{"compound": "α-cristobalite SiO2(101) with 4.9 single silanols per nm²", "system": "C atom (in CH5GaN; bonded to 3 H and Ga) of the adsorbed product of the step O-GaMe2* + NH3 → O-GaMe(NH2)* + CH4 (earlier: GaMe3 binds at O-H and loses Me as CH4), coverage 0.61 per nm²", "method": "r2SCAN+rVV10", "remark": "the product may have lower forms", "C–H bond length [Å]": 1.09, "C–Ga bond length [Å]": 1.93, "vertical position with respect to the top non-H surface atom prior to adsorption [Å]": 2.2}
{"compound": "H-covered Si(100)-p(2×1) with all dimers doubly occupied (one H per dimer Si)", "system": "C atom (in C5H12CuNO; bonded to H, O and 2 C) of the adsorbed product of the step Si-H* + Cu(dmap)2 → Si-Cu(dmap)* + Hdmap (dmap = 1-dimethylamino-2-propoxo), surface coverage 0.85 nm⁻²", "method": "r2SCAN+rVV10", "remark": "the product may have lower forms", "C–H bond length [Å]": 1.11, "C–O bond length [Å]": 1.39, "C–C bond length [Å]": 1.53, "vertical position with respect to the top non-H surface atom prior to adsorption [Å]": 3.0}
{"compound": "hydroxylated α-Al2O3(0001), with 15.3 bridging OH per nm²", "system": "C atom (bonded to H and 2 C; one of 7 alike) of intact adsorbed MgCp2, coverage 0.73 per nm²", "method": "r2SCAN+rVV10", "remark": "partly dissociated, with a bond stretched by over 18%", "C–H bond length [Å]": 1.08, "min. C-C bond distance [Å]": 1.40, "largest bond length d(C–C) [Å]": 1.42, "vertical position with respect to the top non-H surface atom prior to adsorption [Å]": 2.8}
{"compound": "hydroxylated (-111) face of monoclinic-phase HfO2 bearing 2.3 terminal and 2.3 bridging OH groups per square nanometer", "system": "C atom (in C10H24N3W; bonded to 3 H and C; 2.3 Å above the adsorbate-free surface's top heavy atom; one of 3 alike) of the adsorbed product of the step O-H* + W(NtBu)2(NMe2)2 → O-W(NtBu)2(NMe2)* + HNMe2, surface coverage 0.76 nm⁻²", "method": "r2SCAN+rVV10", "remark": "the product may have lower forms", "C–H bond length [Å]": 1.09, "C–C bond length [Å]": 1.53}
{"compound": "Ge(100)-(2×1), with one OH and one H on each dimer, and every OH on the same side of the row", "system": "C atom (in C4H10AlO; bonded to H, O and 2 C) of the adsorbed product of the step O-H* + AlMe2(OiPr) → O-AlMe(OiPr)* + CH4, coverage 0.78 per nm²", "method": "r2SCAN+rVV10", "remark": "the product may have lower forms", "C–H bond length [Å]": 1.10, "C–O bond length [Å]": 1.41, "C–C bond length [Å]": 1.52, "vertical position with respect to the top non-H surface atom prior to adsorption [Å]": 1.8}